Q: What does PBEsol give for the (101) surface of CuO (P42/mmc) (7.6 Å film)?
A: The average nearest-neighbor distance is 1.856 angstrom, the film thickness t from the outermost nuclear positions is 6.055 angstrom and the closest atom–atom distance is 1.818 angstrom.

Task: estimate the PBE result for a substitutional indium impurity at the lithium site (In(Li)) in LiAg (R-3m) (1 in 16).
Answer: DOS near E_F (about ±0.4 eV) 0.333 states/eV per atom

Task: estimate the LDA result for a sheet of WMoS2Te2 (Cm) (1 layer) (remark: doubtful).
Answer: orientationally averaged effective hole mass (harmonic average) 0.518 m₀

Q: What does LDA give for a neutral nitrogen vacancy (V(N)) (site 7 of 16) in Si9Ge3N16 (P1) (28-atom cell)?
A: The total magnetization of the cell is 0.999 μB and the maximum spin magnetic moment on a single atom is 0.230 μB.

Q: What does PBE give for the (100) Sc2GaAl3N6 surface (C2/m) (13.6 Å film)?
A: The ionization potential (IP) is 3.75 eV.

Task: estimate the EAM (force field) result for the (001) surface of PdAg2 (Immm) (17.3 Å film).
Answer: surface energy 1.13 J m⁻²

Task: estimate the r2SCAN result for Pt8GeSi7 (Pm).
Answer: formation enthalpy -0.66 eV atom⁻¹

Task: estimate the r2SCAN result for the (11-20) Ge2SbAuTe5 surface (P3m1) (8.6 Å film).
Answer: calculated lowest direct bandgap 0.509 eV

Task: estimate the HSE06@PBE result for Ba2GeSe2Te2 (P21/m).
Answer: calculated band gap 1.55 eV

Task: estimate the PBE result for the (11-20) ZnHgSTe surface (P3m1) (8.6 Å film).
Answer: electron affinity (EA) 4.42 eV

Q: What does LDA give for AlPb2TaO6 (Pmm2)?
A: The calculated width of the largest electronic gap close to E_F is 1.393 eV and the calculated energy separation between the highest filled and lowest empty states is 1.393 eV.

Q: What does PBE+D3(BJ) give for Cd4Te3Se (P-43m)?
A: The elastic Debye temperature θ_D is 152.3 K.

Q: What does LDA give for Mg substituting for Li (12-fold site) in Li4CaN2 (I41/amd) (6.25% Mg)?
A: The calculated width of the largest electronic gap close to E_F is 0.984 eV and the calculated energy separation between the highest filled and lowest empty states is 0.000 eV.

Q: What does r2SCAN+rVV10 give for SnCuO2 (P4mm) (remark: doubtful: it relaxed to a cell whose proportions differ from the given one's by over 8%)?
A: The DOS near E_F (about ±0.2 eV) is 0.303 states/eV per atom and the ⟨v_F⟩ is 4.242 10⁵ m/s.

Task: estimate the PBEsol result for InGaP2 (P3m1).
Answer: formation enthalpy -0.27 eV atom⁻¹

Q: What does LDA give for a sheet of 2H-SnS2 (P-3m1) (1 layer)?
A: The cleavage energy is 0.17 J m⁻².

Task: estimate the PBEsol result for a neutral niobium vacancy (V(Nb)) in A15 Nb3Ge (32-atom cell).
Answer: mean outward displacement of first-shell atoms from the defect site 0.001 angstrom and maximum displacement of a host atom from its unrelaxed position 0.196 angstrom

Q: What does LDA give for a substitutional antimony impurity at the silicon site (Sb(Si)) in CrSiTe3 (R-3) (1 in 6) (remark: doubtful: it includes the strain energy of another functional's geometry)?
A: The substitutional energy is 0.52 eV.

Q: What does r2SCAN give for B1 PbSe?
A: The calculated width of the largest electronic gap close to E_F is 0.735 eV and the calculated energy separation between the highest filled and lowest empty states is 0.735 eV.
Experiment gives it a band gap of 0.26 eV (rocksalt, direct).

Task: estimate the LDA result for Pb substituting for Ge in Ni4GeSi3 (Pm) (1 in 4).
Answer: lattice parameter along the a axis 5.164 angstrom, cell length b 3.371 angstrom, cell length c 5.575 angstrom, average nearest-neighbor distance at the 8-coordinate dopant site 2.594 angstrom and per-atom volume change ΔV/V_0 2.611 %

Q: What does MS2 give for CuInSSe (P3m1)?
A: The DOS near E_F (about ±0.2 eV) is 0.154 states/eV per atom and the ⟨v_F⟩ is 2.745 10⁵ m/s.

Task: estimate the LDA result for Ag4Mg2Ge2Te7S (P1).
Answer: calculated band gap 0.00 eV

Q: What does r2SCAN give for YGaAlN3 (Cm)?
A: The orientationally averaged effective hole mass (harmonic average) is 1.176 m₀.

Q: What does PBE+D3(BJ) give for a sheet of 3R-WS2 (R3m) (3 layers)?
A: The calculated lowest direct bandgap is 1.769 eV.
Measurements on bulk WS2 (3R, R3m) find a smallest direct gap of 2.06 eV (77 K, A exciton transition energy, exciton binding not added).